## CuRhHf₂ in P4/mmm
r2SCAN meta-GGA results
calculated band gap with spin-orbit coupling: 0.00 eV

## Rb3AuBrCl in P21/m
r2SCAN+rVV10 results
field gradient Vzz (Br): 2.85 ×10²¹ V/m²
field gradient's asymmetry (Br): 0.83
quadrupole coupling size (Br): 21.3 MHz
highest NQR line (Br): 11.8 MHz
field gradient Vzz (Cl): 0.79 ×10²¹ V/m²
field gradient's asymmetry (Cl): 0.85

## Rh₅Ru₃ in Pmm2
r2SCAN meta-GGA results
mean Bader charge (Ru): 0.11 e
mean Bader charge (Rh): -0.06 e

## Hf2TaZn in P4/mmm
r2SCAN meta-GGA results
reflectance (450 nm): 51 %
reflectance (550 nm): 53 %
reflectance (633 nm): 51 %
reflectance (650 nm): 50 %

## FeHf₅Sb₃ in P6̄2m
r2SCAN meta-GGA results
nearest neighbours (Fe–Fe): 2.48 Å
nearest neighbours (Hf–Fe): 2.64 Å
nearest neighbours (Hf–Hf): 2.83 Å
nearest neighbours (Hf–Sb): 2.89 Å

## Pt₄La₄Ca in I4/m
r2SCAN meta-GGA results
interband ε2 (0.5 eV): 45
interband ε2 (0.75 eV): 31
interband ε2 (1 eV): 26
interband ε2 (1.25 eV): 28
interband ε2 (1.5 eV): 28
interband ε2 (2 eV): 11

## TlSrCrF6 in Imma
r2SCAN+U shifted to the HSE06 gap results
onset of direct absorption at 1 per μm: 5.15 eV
calculated onset above band gap: 0.74 eV
onset of direct absorption at 10 per μm: 7.29 eV
direct absorption at 589 nm: 0.00 per μm
efficiency of an ideal solar cell 0.5 μm thick by direct absorption: 0.0 %

## Ti₄Nd₂O₁₁ in C2/c
r2SCAN meta-GGA results
elastic constant (C44): 77.0 GPa
elastic constant (C55): 79.1 GPa
elastic constant (C66): 70.4 GPa
elastic constant (C15): 12.0 GPa
elastic constant (C25): -7.8 GPa
elastic constant (C35): -10.3 GPa